Calculated properties

According to HSE06, the complex formed by a substitutional Mn impurity at the Ga site and a substitutional In impurity at the Ga site in wurtzite GaN (charge +2, spin 1, about C1 symmetry, nucleus: In with 4 N at 2.08 to 2.18 Å, part of the defect, 3.25 Å from the atom with the most spin) (remark: the isotropic part lacks core polarization) has an A_iso(¹¹⁵In) of 45.7 MHz and an axial hyperfine parameter b for indium-115 (with A∥ = a + 2b) of 3.10 MHz. At the HSE06 level, In on P's site in zinc-blende InP [F-43m] (charge +2, spin 1, about C3v symmetry, nucleus: In with 4 P at 2.55 to 2.59 Å, 6.3 Å from the atom with the most spin, mean of 3 alike) (remark: the ground state is unsure; the isotropic part lacks core polarization) shows an A_iso(¹¹⁵In) of 19.0 MHz and an axial hyperfine parameter b for indium-115 (with A∥ = a + 2b) of 3.05 MHz. According to DD-PBE0 on HSE06 geometries, N on O's site next to N on O's site in bixbyite In2O3 [Ia-3] (charge +2, spin 1, about C2 symmetry, nucleus: In with 5 O at 2.13 to 2.17 Å and 1 N at 2.43 Å, 2.43 Å from the atom with the most spin, mean of 2 alike) (remark: the isotropic part lacks core polarization) has an A_iso(¹¹⁵In) of 114 MHz and an axial hyperfine parameter b for indium-115 (with A∥ = a + 2b) of 9.81 MHz.